Simulation summary

## vacuum-separated ZrO2 (110) slab containing 6 cation planes and constructed from the tetragonal structure (space group P42/nmc), indexed with a = 3.6 Å, b = 3.6 Å, c = 5.2 Å, 1 × (O → 2 F) per 26 Å² surface cell on each side
r2SCAN on r2SCAN+rVV10 geometries results
remark: not checked against measurements; it may have no barrier to the lower form; only metastable
surface energy (mean of both faces, relative to the crystal and free HF and H2O at 0 K): 0.27 J/m2
energy relative to the bulk monoclinic (P21/c) phase and free HF and H2O at 0 K: 154.7 meV per cation
energy change from the bare film (per O replaced by 2 F, taking up HF and giving off H2O, negative if favorable): -2.645 eV
magnitude of the difference between its faces' vacuum levels: 0.05 eV

## a free-standing (001) film of 6 cation layers cut from tetragonal (P42/nmc) Hf0.5Zr0.5O2, indexed on a 3.6 × 3.6 × 5.2 Å cell, Hf and Zr in alternate planes, bare
one-shot HSE06 on r2SCAN+rVV10 orbitals and geometries results
remark: not checked against measurements
surface energy (mean of both faces): 1.30 J/m2
energy relative to the bulk monoclinic (P21/c) phase: 471.6 meV per cation
energy of the crystal that it was cut from relative to the bulk monoclinic (P21/c) phase: 125.5 meV per cation

## Pca2_1 HfO2 (110) slab in vacuum (8 cation layers), polar c direction, relaxed lateral lattice parameters, as-cut area basis, both faces bare
LDA on r2SCAN+rVV10 geometries results
remark: not checked against measurements
surface energy (mean of both faces): 1.87 J/m2
energy relative to the bulk monoclinic (P21/c) phase: 581.1 meV per cation
energy of the crystal that it was cut from relative to the bulk monoclinic (P21/c) phase: 48.6 meV per cation
magnitude of the difference between its faces' vacuum levels: 0.01 eV